Q: What does rev-vdW-DF2 give for the Langmuir–Hinshelwood step N(CH₃)₂* + H₂O* → HN(CH₃)₂* + OH* on Mo(111) (remark: this method missed its lab check)?
A: The activation energy relative to the separately adsorbed reactants is 0.30 eV.

Q: What does optB88-vdW//rev-vdW-DF2 give for the reaction CHCCHCCHCHO* + O* → CHCCHCCHCO* + OH* on Ru(0001) (remark: the same calculation in rev-vdW-DF2 missed its lab check)?
A: The activation energy relative to the separately adsorbed reactants is 1.57 eV.

Q: What does optB88-vdW//rev-vdW-DF2 give for the surface reaction WOCl₄(ads) + Zn(ads) → WOCl₃(ads) + ZnCl(ads) on W(110) (remark: the same calculation in rev-vdW-DF2 missed its lab check; only an estimate, as no saddle converged; the top lies below the separated reactants or products)?
A: The activation energy relative to the separately adsorbed reactants is -0.01 eV.

Task: estimate the RPBE//rev-vdW-DF2 result for the reaction of Ni(tmeda)Cl₂* with Al(CH₃)₂Cl* to form Ni(tmeda)Cl* and Al(CH₃)₂Cl₂* on Al/Ni-terminated NiAl(110) (tmeda: tetramethylethylenediamine) (remark: the path may rise further; only an estimate, as no saddle converged; further bonds break past the saddle).
Answer: activation energy relative to the separately adsorbed reactants 0.85 eV

Q: What does r²SCAN+rVV10//rev-vdW-DF2 give for IrH(PF₃)₄* + H* → Ir(PF₃)₄* + H₂* on the Si-terminated IrSi(011) surface (b < a < c) (remark: the same calculation in rev-vdW-DF2 missed its lab check)?
A: The activation energy relative to the separately adsorbed reactants is 1.02 eV.

Task: estimate the RPBE//rev-vdW-DF2 result for the reaction HCl* + O* → OH* + Cl* on Si-terminated hexagonal MoSi2(10-11).
Answer: activation energy relative to the separately adsorbed reactants 0.44 eV

Task: estimate the r²SCAN+rVV10//rev-vdW-DF2 result for the reaction NH3* + O* → NH2* + OH* on Rh(211) (remark: the same calculation in rev-vdW-DF2 missed its lab check; a lower minimum lies just before the saddle; the slab's lower magnetic state isn't used).
Answer: activation energy relative to the separately adsorbed reactants 0.70 eV

Q: What does rev-vdW-DF2 give for the reaction Al(CH3)3Cl* + Rh(PF3)2* → Rh(CH3)(PF3)2* + Al(CH3)2Cl* on Al/Rh-terminated RhAl(110) (remark: this method missed its lab check; a pose with a barely broken bond is lower; only an estimate, as no saddle converged; further bonds break past the saddle)?
A: The activation energy relative to the separately adsorbed reactants is 1.34 eV.